Computed values

1. Al3GaSb2Bi2 [Fmm2], -3% uniaxial strain along [010], other dimensions held: DFT-HSE06 (remark: without LO-TO splitting) highest-frequency Γ mode without LO–TO splitting 335 cm-1
2. CoPtSe4 [P2/m], -1.5% uniaxial strain along [010]: rVV10 (remark: without LO-TO splitting) highest-frequency Γ mode without LO–TO splitting 255 cm-1
3. RbNa2AuO2 [Pnnm]: MACE-MPA-0 (machine-learned potential) (remark: without LO-TO splitting) highest-frequency Γ mode without LO–TO splitting 523 cm-1
4. beta-gallium oxide [C2/m]: DFT-r2SCAN (remark: without LO-TO splitting) highest-frequency Γ mode without LO–TO splitting 762 cm-1; vs measured: highest zone-centre phonon = 766.7 cm⁻¹ (β, 298 K, Ag(10), highest Raman-active mode)
5. MgHfF6 [C2/m]: SevenNet-0 (machine-learned potential) (remark: doubtful; without LO-TO splitting) highest-frequency Γ mode without LO–TO splitting 657 cm-1
6. Rb5ClI4 [Immm]: PET-MAD-S 1.6 (machine-learned potential) (remark: without LO-TO splitting) highest-frequency Γ mode without LO–TO splitting 113 cm-1
7. HfPdAl2 [P4/mmm], on the lattice of HfPdGa2: SevenNet-0 (machine-learned potential) (remark: without LO-TO splitting) highest-frequency Γ mode without LO–TO splitting 275 cm-1
8. L12 TiCo3: DFT (LDA) (remark: doubtful; without LO-TO splitting) highest-frequency Γ mode without LO–TO splitting 301 cm-1